{"formula": "orthorhombic intermetallic TaNbCo", "sg": "Fmmm", "xc": "r²SCAN", "D_calc [g/cm3]": 12.00, "formation energy ΔEcp relative to the most competing phases [meV per atom]": 0, "atomisation energy per atom [eV atom⁻¹]": 6.51, "density of states at the Fermi energy [per eV per atom]": 0.79}
{"formula": "orthorhombic intermetallic Ca2Pd2Cd", "sg": "Immm", "xc": "r²SCAN", "D_calc [g/cm3]": 5.96, "formation energy ΔEcp relative to the most competing phases [meV per atom]": -20, "density of states at the Fermi energy [per eV per atom]": 0.40}
{"formula": "orthorhombic intermetallic NaGaSn2", "sg": "C222_1", "xc": "r²SCAN", "D_calc [g/cm3]": 5.10, "formation energy ΔEcp relative to the most competing phases [meV per atom]": -27, "atomisation energy per atom [eV atom⁻¹]": 2.82}
{"formula": "hexagonal ordered Hf0.75Zr0.25N", "sg": "P-6m2", "xc": "GGA-PBE", "D_calc [g/cm3]": 11.93, "formation energy ΔEcp relative to the most competing phases [meV per atom]": -26, "atomisation energy per atom [eV atom⁻¹]": 7.53, "density of states at the Fermi energy [per eV per atom]": 0.10}
{"formula": "monoclinic Na2B2TeO7", "sg": "C2/c", "xc": "r²SCAN", "D_calc [g/cm3]": 4.47, "atomisation energy per atom [eV atom⁻¹]": 5.03}
{"formula": "TiO2", "sg": "Pmmn", "xc": "r2SCAN+rVV10", "D_calc [g/cm3]": 4.03, "formation energy ΔEcp relative to the most competing phases [meV per atom]": 69, "atomisation energy per atom [eV atom⁻¹]": 6.85, "lab value": "TiO2 (phase not stated): density = 4.26 g/cm³; TiO2 (rutile, P42/mnm): cohesive energy = 6.5805 eV per atom (0 K)"}
{"formula": "NaOCN", "sg": "Cm", "xc": "r²SCAN", "D_calc [g/cm3]": 1.96, "atomisation energy per atom [eV atom⁻¹]": 5.12}
{"formula": "trigonal LiSmSe2 (lithium samarium selenide)", "sg": "P-3m1", "xc": "r2SCAN+rVV10", "D_calc [g/cm3]": 5.40, "formation energy ΔEcp relative to the most competing phases [meV per atom]": 48}
{"formula": "rhombohedral CdNiO2 (cadmium nickel oxide)", "sg": "R-3m", "xc": "r2SCAN+U", "D_calc [g/cm3]": 7.66, "formation energy ΔEcp relative to the most competing phases [meV per atom]": 68}
{"formula": "orthorhombic LaAcF6 (lanthanum actinium fluoride)", "sg": "Pmmn", "xc": "r2SCAN+rVV10", "D_calc [g/cm3]": 6.97, "formation energy ΔEcp relative to the most competing phases [meV per atom]": 21, "atomisation energy per atom [eV atom⁻¹]": 6.25}
{"formula": "tetragonal La2RhSiP", "sg": "P4/nmm", "xc": "r²SCAN", "D_calc [g/cm3]": 6.00, "formation energy ΔEcp relative to the most competing phases [meV per atom]": 22, "atomisation energy per atom [eV atom⁻¹]": 5.61, "density of states at the Fermi energy [per eV per atom]": 0.38}
{"formula": "tetragonal intermetallic LiMg2Zr4Cu", "sg": "P4/mmm", "xc": "r²SCAN", "D_calc [g/cm3]": 4.81, "formation energy ΔEcp relative to the most competing phases [meV per atom]": 4, "atomisation energy per atom [eV atom⁻¹]": 4.02, "density of states at the Fermi energy [per eV per atom]": 0.57}
{"formula": "hexagonal Cu4S5 (copper sulfide)", "sg": "P6_3/mmc", "xc": "r²SCAN", "D_calc [g/cm3]": 4.49, "formation energy ΔEcp relative to the most competing phases [meV per atom]": 31, "atomisation energy per atom [eV atom⁻¹]": 3.60, "density of states at the Fermi energy [per eV per atom]": 0.35}
{"formula": "rhombohedral Pb2GeSiO6", "sg": "R-3", "xc": "r2SCAN+rVV10", "D_calc [g/cm3]": 6.97, "formation energy ΔEcp relative to the most competing phases [meV per atom]": 52, "atomisation energy per atom [eV atom⁻¹]": 5.21}
{"formula": "AlAsO4", "sg": "I-4", "xc": "r²SCAN", "D_calc [g/cm3]": 2.82, "formation energy ΔEcp relative to the most competing phases [meV per atom]": 13, "atomisation energy per atom [eV atom⁻¹]": 5.13, "lab value": "AlAsO4 (alarsite, P3121): density = 3.32 g/cm³"}
{"formula": "tetragonal Rb2Ni2F7 (rubidium nickel fluoride)", "sg": "P4/mmm", "xc": "r2SCAN+U", "D_calc [g/cm3]": 4.42, "formation energy ΔEcp relative to the most competing phases [meV per atom]": 81, "density of states at the Fermi energy [per eV per atom]": 0.17}
{"formula": "cubic Rb2LaIO6", "sg": "Fm-3m", "xc": "GGA-PBE", "D_calc [g/cm3]": 5.46, "formation energy ΔEcp relative to the most competing phases [meV per atom]": -37, "atomisation energy per atom [eV atom⁻¹]": 4.21}
{"formula": "monoclinic lithium azide", "sg": "C2/m", "xc": "r²SCAN", "D_calc [g/cm3]": 1.90, "atomisation energy per atom [eV atom⁻¹]": 4.15, "lab value": "density = 1.84 g/cm³ (monoclinic)"}
{"formula": "monoclinic KCr3As3 (potassium chromium arsenide)", "sg": "P2_1/m", "case": "ISPIN = 1", "xc": "r²SCAN", "D_calc [g/cm3]": 4.70, "atomisation energy per atom [eV atom⁻¹]": 3.01, "density of states at the Fermi energy [per eV per atom]": 0.28}
{"formula": "monoclinic TlBiSeI2", "sg": "P2_1/m", "xc": "r2SCAN+rVV10", "D_calc [g/cm3]": 6.60, "formation energy ΔEcp relative to the most competing phases [meV per atom]": 33, "atomisation energy per atom [eV atom⁻¹]": 2.63}
{"formula": "CsRbPt", "sg": "P63/mmc", "xc": "GGA-PBE", "D_calc [g/cm3]": 6.00, "atomisation energy per atom [eV atom⁻¹]": 2.30}
{"formula": "tetragonal Sr2CrTcO6 (strontium chromium technetium oxide)", "sg": "I4/m", "xc": "r2SCAN+U", "D_calc [g/cm3]": 5.90, "formation energy ΔEcp relative to the most competing phases [meV per atom]": -51, "density of states at the Fermi energy [per eV per atom]": 0.29}
{"formula": "monoclinic ordered NaGe0.5Si0.5", "sg": "C2/c", "case": "ISPIN = 1", "xc": "r²SCAN", "D_calc [g/cm3]": 2.53, "atomisation energy per atom [eV atom⁻¹]": 2.81}
{"formula": "Dy3ScS6", "sg": "R3", "xc": "r²SCAN", "D_calc [g/cm3]": 4.99, "formation energy ΔEcp relative to the most competing phases [meV per atom]": 33}
{"formula": "cubic Ni6Ga2B (nickel gallium boride)", "sg": "Fm-3m", "xc": "GGA-PBE", "D_calc [g/cm3]": 8.33, "formation energy ΔEcp relative to the most competing phases [meV per atom]": 8, "atomisation energy per atom [eV atom⁻¹]": 4.78, "density of states at the Fermi energy [per eV per atom]": 0.58}
{"formula": "hexagonal ferrous chloride", "sg": "P-6m2", "xc": "r2SCAN+rVV10", "D_calc [g/cm3]": 3.29, "atomisation energy per atom [eV atom⁻¹]": 3.55, "lab value": "FeCl2 (R-3m): cohesive energy = 3.47 eV per atom (heats of formation); FeCl2 (lawrencite, R-3m): density = 3.16 g/cm³ (specific gravity)"}
{"formula": "orthorhombic Ca2CdAs2 (calcium cadmium arsenide)", "sg": "Cmc2_1", "xc": "r²SCAN", "D_calc [g/cm3]": 4.46, "formation energy ΔEcp relative to the most competing phases [meV per atom]": -54, "atomisation energy per atom [eV atom⁻¹]": 3.32}
{"formula": "monoclinic Ba2AcBiO6 (barium actinium bismuth oxide)", "sg": "P2_1/c", "xc": "r²SCAN", "D_calc [g/cm3]": 7.58, "formation energy ΔEcp relative to the most competing phases [meV per atom]": -44, "atomisation energy per atom [eV atom⁻¹]": 5.25}
{"formula": "TaI5", "sg": "P63/mmc", "xc": "optB86b-vdW", "D_calc [g/cm3]": 4.82, "formation energy ΔEcp relative to the most competing phases [meV per atom]": 92, "lab value": "TaI5 (orthorhombic): density = 5.8 g/cm³ (299 K)"}
{"formula": "monoclinic barium hexathiohypodiphosphate", "sg": "P2_1/c", "xc": "r2SCAN+rVV10", "D_calc [g/cm3]": 3.44, "formation energy ΔEcp relative to the most competing phases [meV per atom]": -64, "atomisation energy per atom [eV atom⁻¹]": 4.40}
{"formula": "PaUO5", "sg": "Pmma", "xc": "r²SCAN", "D_calc [g/cm3]": 8.09, "atomisation energy per atom [eV atom⁻¹]": 7.39}
{"formula": "trigonal La2CI2", "sg": "P-3m1", "xc": "r2SCAN+rVV10", "D_calc [g/cm3]": 5.70, "formation energy ΔEcp relative to the most competing phases [meV per atom]": 169, "atomisation energy per atom [eV atom⁻¹]": 4.91}